Computed values

6H-SiC (space group No. 186) (+3% [0001] uniaxial strain) was studied in PBE+D3(BJ), where its hole mass (harmonic mean over directions) equals 0.692 m_e, its energy relative to the unstrained cell equals 14.40 meV/atom and its uniaxial stress, positive in tension equals 15.30 GPa. When unstrained SiC (6H, P63mc) is measured, the hole mass is 1 m_e (single overall value).
MgHgZnTe3 (space group No. 156) was studied in DFT-LDA, where its hole mass (harmonic mean over directions) equals 0.106 m_e.
ordered AlAs0.75Sb0.25 (space group No. 121) was studied in GGA-PBEsol, where its hole mass (harmonic mean over directions) equals 0.210 m_e, its shear modulus (Hill average) equals 36.12 GPa, its Young's modulus (Hill average) equals 91.79 GPa, its elastic constant C11 equals 99.74 GPa and its elastic constant C12 equals 50.21 GPa.
CaZn2P2 (space group No. 164) was studied in GGA-PBE, where its hole mass (harmonic mean over directions) equals 0.224 m_e.
Ca2PI (space group R-3m) was studied in mBJ, where its hole mass (harmonic mean over directions) equals 0.921 m_e.
Within optB86b-vdW, cristobalite-type BPO4 (space group I-4) (+1% biaxial strain in the (001) plane) (remark: doubtful) is found to have a hole mass (harmonic mean over directions) of 3.741 m_e.
Within DFT-LDA, zinc-blende AlP (+2.4% [001] uniaxial strain) is found to have a hole mass (harmonic mean over directions) of 0.343 m_e, an energy relative to the unstrained cell of 3.139 meV/atom and a uniaxial stress, positive in tension of 2.178 GPa.
Within GGA-PBEsol, GeC (space group No. 166) (+1.2% [0001] uniaxial strain) is found to have a hole mass (harmonic mean over directions) of 0.306 m_e, a shear modulus (Hill average) of 131.4 GPa, a Young's modulus (Hill average) of 307.2 GPa, an elastic constant C11 of 378.9 GPa and an elastic constant C12 of 68.09 GPa.
Within GGA-PBE, rock-salt CaSe (space group Fm-3m) is found to have a hole mass (harmonic mean over directions) of 0.403 m_e, a shear modulus (Hill average) of 32.35 GPa, a Young's modulus (Hill average) of 79.22 GPa, an elastic constant C11 of 104.7 GPa and an elastic constant C12 of 19.58 GPa.
BN (space group F-43m) (-3% biaxial strain in the (110) plane, other dimensions held) was studied in GLLB-SC, where its hole mass (harmonic mean over directions) equals 0.532 m_e.
Within GGA-PBE, BeZnS2 (space group No. 115) (uniaxial [001] strain of -3.6%, laterally clamped) is found to have a hole mass (harmonic mean over directions) of 0.444 m_e, an energy relative to the unstrained cell of 9.390 meV/atom and a uniaxial stress, positive in tension of -4.724 GPa.
Within GLLB-SC, rock-salt SrTe (+1.6% biaxial strain in (001), no Poisson relaxation) is found to have a hole mass (harmonic mean over directions) of 0.425 m_e.
Within GGA-PBEsol, BaO (space group No. 225) (fixed SrO cell) is found to have a hole mass (harmonic mean over directions) of 0.739 m_e.
Within GGA-PBE, cubic BAs (space group F-43m) (-0.8% biaxial strain in the (111) plane) is found to have a hole mass (harmonic mean over directions) of 0.234 m_e.
Within GGA-PBEsol, InBN2 (space group No. 115) is found to have a hole mass (harmonic mean over directions) of 0.294 m_e, a shear modulus (Hill average) of 114.5 GPa, a Young's modulus (Hill average) of 292.6 GPa, an elastic constant C11 of 399.9 GPa and an elastic constant C12 of 73.49 GPa.
high-pressure rhombohedral KO3Cl was studied in DFT-LDA, where its hole mass (harmonic mean over directions) equals 2.405 m_e.